Calculated properties

Formula, Symmetry, Functional, Volume per atom [Å3/atom]
HfNbONS2, R3m, r2SCAN+rVV10, 15.8